Calculated properties

Within r2SCAN+rVV10, Rb8I3Br4 (space group C2/m) is found to have a ΔH<sub>f</sub> of -1.71 eV/atom.
monoclinic Tl<sub>2</sub>Fe<sub>2</sub>Cl<sub>7</sub> (space group Cm) was studied in r2SCAN+U+rVV10, where its effective mass of electrons along the crystallographic b axis equals 45 m0.
The point defect Mo<sub>V</sub> in orthorhombic YVO<sub>4</sub> (space group Cmcm) (at the defect's most favorable μ limit) was studied in r2SCAN with HSE06 band edges (remark: further charges may be stable), where its formation energy (E<sub>F</sub> = E<sub>g</sub>/2) equals -0.48 eV.
Within DFT-r2SCAN, orthorhombic La<sub>2</sub>IrPtZn<sub>4</sub> (space group Amm2) is found to have a zz component of the Ir electric-field-gradient tensor in its principal axis system of 34.9 ×10²¹ V/m², an asymmetry parameter of the electric field gradient at Ir of 0.73, a modulus of the iridium nuclear quadrupole coupling e²Qq/h of 688 MHz, a highest pure quadrupole resonance frequency of iridium of 373 MHz, a zz component of the Pt electric-field-gradient tensor in its principal axis system of 36.0 ×10²¹ V/m² and an asymmetry parameter of the electric field gradient at Pt of 0.45.
The 193Ir Mössbauer resonance in orthorhombic V<sub>2</sub>RhIr (space group Cmmm) was studied in DFT-r2SCAN, where its Mössbauer quadrupole splitting of iridium equals 1.42 mm/s and its zz component of the Ir electric-field-gradient tensor in its principal axis system equals 8.15 ×10²¹ V/m².
Within r2SCAN with spin–orbit coupling, conduction electrons in tetragonal Ba<sub>8</sub>Bi<sub>4</sub>H<sub>2</sub>O (space group I4/mmm) (remark: The undoped crystal's own electrons and holes change the coefficient by 10 μV/K or more up to 10¹⁸ per cm³ at 600 K and up to 10¹⁹ at 900 K, and the second set's often at heavier doping and lower temperature too. Those values, of which some even have their sign reversed, hang on the gap, and on giving electrons and holes the same relaxation time. r2SCAN usually makes a gap too narrow) is found to have a (PF/τ)_max (300 K) of 4.9 ×10¹⁰ W/(m K² s), a (PF/τ)_max (600 K) of 15 ×10¹⁰ W/(m K² s) and a (PF/τ)_max (900 K) of 27 ×10¹⁰ W/(m K² s).
Within DFT-r2SCAN, the 193Ir Mössbauer resonance in monoclinic Ba<sub>4</sub>IrGa (space group C2/c) is found to have a Mössbauer quadrupole splitting of iridium of -2.16 mm/s, a zz component of the Ir electric-field-gradient tensor in its principal axis system of -13.9 ×10²¹ V/m² and an asymmetry parameter of the electric field gradient at Ir of 0.22.
Within r2SCAN with spin–orbit coupling, orthorhombic Mn<sub>2</sub>Rh<sub>3</sub>In (space group Cmmm) is found to have a magnetocrystalline anisotropy K of 0.14 MJ/m³ and an anisotropy energy E<sub>ani</sub> of 0.039 meV per magnetic atom.